PBEsol on HSE06 geometries predicts that Mn on Si's site in diamond cubic Si in Fd-3m (charge 0, spin 3/2, about C3v symmetry, nucleus: Si with 4 Si at 2.35 to 2.37 Å, 3.84 Å from the atom with the most spin, mean of 6 alike) (remark: may be spin-contaminated) has a spin-up minus spin-down electron count in the atom's Voronoi cell of -0.008 electrons.